First-principles data

formula  system  functional  remark  result
an isolated pair of neutral N and Y atoms  lowest electronic state found, relative to the separate atoms  scalar-relativistic MP2  not checked against measurements  interatomic potential at 0.45 Å 793.1 eV; interatomic potential at 0.5 Å 590.0 eV; interatomic potential at 0.6 Å 343.8 eV; interatomic potential at 0.7 Å 203.5 eV; interatomic potential at 0.8 Å 118.4 eV; interatomic potential at 0.9 Å 67.67 eV
isolated neutral Li–Bi diatomic system  lowest potential curve found, separated-atom asymptote set to zero  scalar-relativistic r2SCAN  not checked against measurements; lacks spin-orbit coupling, which matters here  interatomic potential at 0.7 Å 163.5 eV; interatomic potential at 0.8 Å 103.3 eV; interatomic potential at 0.9 Å 66.28 eV; interatomic potential at 1 Å 43.39 eV; interatomic potential at 1.1 Å 29.03 eV; interatomic potential at 1.2 Å 19.82 eV
an isolated pair of neutral B and Rh atoms  lowest electronic state found, relative to the separate atoms  scalar-relativistic MP2  not checked against measurements  interatomic potential at 0.4 Å 883.7 eV; interatomic potential at 0.45 Å 637.0 eV; interatomic potential at 0.5 Å 471.0 eV; interatomic potential at 0.6 Å 270.0 eV; interatomic potential at 0.7 Å 157.5 eV; interatomic potential at 0.8 Å 89.60 eV
isolated neutral Si–Ba diatomic system  lowest potential curve found, separated-atom asymptote set to zero  scalar-relativistic r2SCAN  not checked against measurements  interatomic potential at 1.2 Å 73.49 eV; interatomic potential at 1.3 Å 50.02 eV; interatomic potential at 1.4 Å 33.48 eV; interatomic potential at 1.5 Å 22.02 eV; interatomic potential at 1.6 Å 14.19 eV; interatomic potential at 1.8 Å 5.278 eV
an isolated pair of neutral Br and La atoms  lowest electronic state found, relative to the separate atoms  scalar-relativistic Hartree-Fock  not checked against measurements  interatomic potential at 0.7 Å 959.1 eV; interatomic potential at 0.8 Å 582.4 eV; interatomic potential at 0.9 Å 371.8 eV; interatomic potential at 1 Å 249.2 eV; interatomic potential at 1.1 Å 171.6 eV; interatomic potential at 1.2 Å 119.7 eV
isolated neutral B–As diatomic system  lowest potential curve found, separated-atom asymptote set to zero  scalar-relativistic MP2  not checked against measurements  interatomic potential at 0.8 Å 73.48 eV; interatomic potential at 0.9 Å 46.54 eV; interatomic potential at 1 Å 29.15 eV; interatomic potential at 1.1 Å 17.42 eV; interatomic potential at 1.2 Å 9.515 eV; interatomic potential at 1.3 Å 4.303 eV
single gas-phase pair of neutral Sc atoms  lowest potential curve found, separated-atom asymptote set to zero  scalar-relativistic r2SCAN  not checked against measurements  interatomic potential at 0.5 Å 904.5 eV; interatomic potential at 0.6 Å 534.6 eV; interatomic potential at 0.7 Å 317.2 eV; interatomic potential at 0.8 Å 187.5 eV; interatomic potential at 0.9 Å 117.9 eV; interatomic potential at 1 Å 77.80 eV
an isolated pair of neutral Ge and Au atoms  lowest electronic state found, relative to the separate atoms  scalar-relativistic MP2  not checked against measurements  interatomic potential at 0.9 Å 327.5 eV; interatomic potential at 1 Å 205.2 eV; interatomic potential at 1.1 Å 127.7 eV; interatomic potential at 1.2 Å 79.09 eV; interatomic potential at 1.3 Å 48.41 eV; interatomic potential at 1.4 Å 29.09 eV
an isolated pair of neutral Zr and Tl atoms  lowest electronic state found, relative to the separate atoms  scalar-relativistic ωB97M-V  not checked against measurements  interatomic potential at 0.35 Å 10881.3 eV; interatomic potential at 0.4 Å 7496.5 eV; interatomic potential at 0.45 Å 5245.7 eV; interatomic potential at 0.5 Å 3744.0 eV; interatomic potential at 0.6 Å 2055.9 eV; interatomic potential at 0.7 Å 1206.8 eV
isolated neutral Se–Au diatomic system  lowest potential curve found, separated-atom asymptote set to zero  scalar-relativistic r2SCAN  not checked against measurements  interatomic potential at 1.4 Å 31.62 eV; interatomic potential at 1.5 Å 18.66 eV; interatomic potential at 1.6 Å 10.32 eV; interatomic potential at 1.8 Å 1.599 eV; interatomic potential at 2 Å -1.702 eV; interatomic potential at 2.2 Å -2.660 eV
isolated neutral Ne–S diatomic system  lowest potential curve found, separated-atom asymptote set to zero  scalar-relativistic MP2  not checked against measurements  interatomic potential at 0.8 Å 87.22 eV; interatomic potential at 0.9 Å 52.32 eV; interatomic potential at 1 Å 32.33 eV; interatomic potential at 1.1 Å 20.57 eV; interatomic potential at 1.2 Å 13.47 eV; interatomic potential at 1.3 Å 9.112 eV
an isolated pair of neutral Cr and Lu atoms  lowest electronic state found, relative to the separate atoms  scalar-relativistic PBE0  not checked against measurements  interatomic potential at 0.3 Å 9452.1 eV; interatomic potential at 0.35 Å 6279.5 eV; interatomic potential at 0.4 Å 4256.1 eV; interatomic potential at 0.45 Å 2946.4 eV; interatomic potential at 0.5 Å 2093.5 eV; interatomic potential at 0.6 Å 1126.3 eV